Calculated properties

amorphous Ta2O5 with 4.7 OH per nm², reaction O-H* + Ru(C6H6)(chd) → O-Ru(chd)(C6H6·H)* (Ru(C6H6)(chd) = (benzene)(1,3-cyclohexadiene)ruthenium), 1.27 nm² cell, gas at 10 Pa by transition-state theory on rev-vdW-DF2//r2SCAN+rVV10 (remark: this method missed its lab check on sticking probabilities; a lower path may exist; one patch of a glass that a learned potential made; the slab has a lower form; with estimated vibrations) → log10 of the rate constant of the reaction from the adsorbed state in s⁻¹ (250 °C) -0.4
amorphous In-Ga oxide (In:Ga = 1:1), H atom (neighbours In at 1.81 Å (which has 5 O), In at 1.99 Å (5 O); nearest O at 2.65 and 2.88 Å) at an O vacancy holding one H (charge +1; as H on metal; the missing O was bonded to 3 In; nearest metals In at 2.0 Å, In at 2.2 Å, In at 2.5 Å, Ga at 3.4 Å and In at 3.4 Å) by HSE06 on r2SCAN geometries (remark: such values missed their lab check, which had only other elements; a learned potential made the glass) → quadrupole coupling C_Q of ²H 0.070 MHz, field-gradient asymmetry η 0.15